First-principles data

reactant complex for gas-phase oxidative addition of CH₃OH to Rh(CH₂CHCH₂)(CO) to give RhH(CH₂CHCH₂)(CH₃O)(CO), spin-zero state
functional: PW6B95-D3(BJ)//ωB97X-D3(BJ)
remark: not checked against measurements
H − H(separated reactants) at 298 K: -68.3 kJ mol⁻¹

precursor complex in the gas-phase ligand metathesis of Hf(CH₃O)₄ with Zn(C₂H₅)₂ giving Hf(C₂H₅)(CH₃O)₃ and Zn(C₂H₅)(CH₃O), spin-zero state
functional: PW6B95-D3(BJ)//ωB97X-D3(BJ)
remark: not checked against measurements
H − H(separated reactants) at 298 K: -43.5 kJ mol⁻¹

the product complex of the gas-phase ligand exchange RuOF4 + GeH4 → RuH(O)F3 + GeH3F, singlet
functional: PBE0-D3(BJ)//ωB97X-D3(BJ) (ωB97X-V for some structures)
remark: not checked against measurements
H − H(separated reactants) at 298 K: -117.1 kJ mol⁻¹

reactant complex of the gas-phase reaction Ru(cyclo[CHCHCHCHN])(EtCp) + SiF(OSiH3)3 → Ru(cyclo[CHCHCHCHN])F + Si(OSiH3)3(cyclo[C(CH2CH3)CHCHCHCH]), singlet; second reactant: a molecular model of a fluoride; surface modeled: silica
functional: PBE0-D3(BJ)//ωB97X-D3(BJ)
remark: not checked against measurements
H − H(separated reactants) at 298 K: -35.7 kJ mol⁻¹

exit-channel complex of the protolysis Pt(NH₂)F₅(g) + NH₃(g) → Pt(NH₂)₂F₄(g) + HF(g), triplet state
functional: PW6B95-D3(BJ)//ωB97X-D3(BJ)
remark: not checked against measurements; strong spin-orbit coupling is left out
H − H(separated reactants) at 298 K: -178.5 kJ mol⁻¹

intermediate complex on the reactant side of the transition state for the gas-phase insertion BCl₃ + GeH₂ → BCl₂GeH₂Cl, spin-zero state
functional: r2SCAN-D4//ωB97X-D3(BJ)
remark: not checked against measurements
H − H(separated reactants) at 298 K: -84.5 kJ mol⁻¹

intermediate in the gas-phase reaction RuF₅ + Si₂Cl₆ → Ru(SiCl₃)F₄ + SiCl₃F, quartet, whose only reacting bonds are the old Ru-F and the new Si-F
functional: ωB97M-V//ωB97X-D3(BJ)
remark: not checked against measurements
H − H(separated reactants) at 298 K: -161.4 kJ mol⁻¹

product complex of the gas-phase protolysis Ta(N(CH₃)₂)5 + HCOOH → Ta(N(CH₃)₂)4(HCOO) + HN(CH₃)₂, spin-zero state
functional: PBE0-D3(BJ)//ωB97X-D3(BJ)
remark: not checked against measurements
H − H(separated reactants) at 298 K: -132.4 kJ mol⁻¹